DFT results

Task: estimate the HSE06 + spin-orbit coupling result for Hg0.5Zn0.5S/Ge on Ge(110).
Answer: hole barrier from Hg₀.₅Zn₀.₅S into Ge -1.49 eV, theoretical band gap Eg of Hg₀.₅Zn₀.₅S 1.57 eV and theoretical band gap Eg of Ge 0.716 eV

Task: estimate the r²SCAN+rVV10 result for Fm-3m Au(100) on I-43m Ca4Al6O13(100).
Answer: closest atomic contact across the interface 2.26 Å and interface dipole 1.75 eV

Task: estimate the r2SCAN result for Ru on InAs(001).
Answer: interface energy E_int 1.24 J m⁻²

Q: What does r²SCAN+rVV10 with HSE06 band edges give for W(110) [Pm3̄n] deposited on tetragonal InGaAs₂(100) [zincblende (110)] (remark: this method failed a lab check: a barrier's change between two metals on one substrate)?
A: The barrier height ΦBn is 0.193 eV and the barrier height ΦBp is 0.366 eV.

Task: estimate the r²SCAN+rVV10 result for a cubic TiN(100)/cubic Cu₃VS₄(110) junction.
Answer: closest atomic contact across the interface 1.90 Å and interface dipole -0.970 eV

Q: What does r²SCAN+rVV10 give for a hexagonal MoSe₂(0001)/tetragonal Sr₃Ti₂O₇(001) junction?
A: The work of separation (WoS) is 0.432 J m⁻², the closest atomic contact across the interface is 3.27 Å and the interface dipole is 0.566 eV.

Q: What does r2SCAN give for Cu₃Si (P6₃/mmc)?
A: The net magnetization is 0.0 μB per atom.

Q: What does r²SCAN+rVV10 give for an orthorhombic In₄Se₃(010)/tetragonal ZnAl₂Te₄(100) junction, lattice match 2?
A: The work of separation (WoS) is 0.569 J m⁻², the closest atomic contact across the interface is 2.45 Å and the interface dipole is -0.339 eV.

Task: estimate the r²SCAN+rVV10 result for a rhombohedral Ba₂BiSbO₆(011̄2)/cubic NaCl(100) junction.
Answer: closest atomic contact across the interface 2.30 Å

Task: estimate the r²SCAN+rVV10 result for a hexagonal Nb₅N₆(101̄0)/cubic Nb₃Al₂C(100) junction.
Answer: work of separation (WoS) 3.87 J m⁻², closest atomic contact across the interface 1.93 Å and CPD -0.548 eV

Q: What does r²SCAN+rVV10 give for an orthorhombic TiGe₂(010)/trigonal BaMg₂P₂(101̄1) junction, lattice match 3 (remark: this method failed a lab check: work of separation)?
A: The work of separation (WoS) is 0.853 J m⁻².

Task: estimate the r2SCAN result for a-Nd₀.₈Sc₀.₂O₁.₀₉N₀.₂₇ on a GaN substrate (remark: a learned potential made the glass).
Answer: volumetric mass density of the gate dielectric 5.98 g/cm^3 and electronic contribution to the insulator's dielectric constant 4.62

Task: estimate the r2SCAN result for Mn2Fe3Al4 (I4/mmm).
Answer: calculated density 5.48 g/cm^3, E_hull (compound itself excluded from the hull) 98 meV/atom, crystal binding energy relative to isolated atoms 4.05 eV atom⁻¹ and N(EF) 0.58 per eV per atom

Task: estimate the r²SCAN+rVV10 with HSE06 band edges result for the cubic Mg₂Sn(111)/tetragonal Ba₂ZnN₂(001) heterojunction.
Answer: hole barrier from Mg₂Sn into Ba₂ZnN₂ 0.799 eV and electron barrier from Ba₂ZnN₂ into Mg₂Sn -0.344 eV

Q: What does r²SCAN+rVV10 give for MgAl₂O₄(001) covered by Ag(111) (remark: this method failed a lab check: a work of adhesion's change between two substrates)?
A: The interfacial cleavage energy is 0.630 J m⁻², the adhesion work (no more than twice the surface energy of the metal) is 0.625 J m⁻² and the equilibrium wetting angle θeq is 120 °.

Task: estimate the r²SCAN+rVV10 with HSE06 band edges result for I4/mcm Ba3SiO5(110) on Pnnm OsP2(001).
Answer: hole barrier from Ba₃SiO₅ into OsP₂ -2.18 eV and electron barrier from OsP₂ into Ba₃SiO₅ 1.38 eV

Q: What does HSE06 + spin-orbit coupling give for AlP/In0.625Ga0.375As0.1875P0.8125 on GaAs(001)?
A: The electron barrier from AlP into In₀.₆₂₅Ga₀.₃₇₅As₀.₁₈₇₅P₀.₈₁₂₅ is 0.211 eV, the hole barrier from AlP into In₀.₆₂₅Ga₀.₃₇₅As₀.₁₈₇₅P₀.₈₁₂₅ is -0.592 eV, the theoretical band gap Eg of AlP is 1.89 eV and the theoretical band gap Eg of In₀.₆₂₅Ga₀.₃₇₅As₀.₁₈₇₅P₀.₈₁₂₅ is 1.51 eV.

Q: What does r²SCAN with HSE06 band edges give for Au3Tc on amorphous ZrO2 (remark: a learned potential made the glass; doubtful)?
A: The barrier height ΦBp is 3.21 eV.

Task: estimate the r²SCAN+rVV10 result for a tetragonal Ba₂CaWO₆(101)/cubic Cu₂O(111) junction.
Answer: work of separation (WoS) 1.36 J m⁻², closest atomic contact across the interface 1.84 Å and interface dipole -2.40 eV

Task: estimate the HSE06 + spin-orbit coupling result for the junction between Zn₀.₁₈₇₅Cd₀.₈₁₂₅Se and Zn₀.₁₈₇₅Cd₀.₈₁₂₅S₀.₉₃₇₅Se₀.₀₆₂₅ on InP(001).
Answer: electron barrier from Zn₀.₁₈₇₅Cd₀.₈₁₂₅Se into Zn₀.₁₈₇₅Cd₀.₈₁₂₅S₀.₉₃₇₅Se₀.₀₆₂₅ 0.136 eV, hole barrier from Zn₀.₁₈₇₅Cd₀.₈₁₂₅Se into Zn₀.₁₈₇₅Cd₀.₈₁₂₅S₀.₉₃₇₅Se₀.₀₆₂₅ 0.511 eV, theoretical band gap Eg of Zn₀.₁₈₇₅Cd₀.₈₁₂₅Se 1.46 eV and theoretical band gap Eg of Zn₀.₁₈₇₅Cd₀.₈₁₂₅S₀.₉₃₇₅Se₀.₀₆₂₅ 2.10 eV

Task: estimate the r²SCAN+rVV10 result for a trigonal Ta₂C(0001)/orthorhombic Si₂N₂O(110) junction.
Answer: closest atomic contact across the interface 2.06 Å and interface dipole 0.856 eV

Q: What does r²SCAN+rVV10 give for a hexagonal YGa₂(112̄0)/monoclinic Bi₂O₃(101̄) junction (remark: this method failed a lab check: work of separation)?
A: The work of separation (WoS) is 1.31 J m⁻².

Q: What does r²SCAN+rVV10 give for a tetragonal Zr₃GeO₈(001)/monoclinic HfZrO₄(001) [ferroelectric hafnia (100)] junction?
A: The work of separation (WoS) is 3.41 J m⁻², the closest atomic contact across the interface is 2.14 Å and the interface dipole is -0.144 eV.

Task: estimate the r2SCAN result for USc₅C₅ (C2/m).
Answer: calculated density 5.39 g/cm^3, E_hull (compound itself excluded from the hull) -11 meV/atom, crystal binding energy relative to isolated atoms 6.40 eV atom⁻¹ and N(EF) 0.11 per eV per atom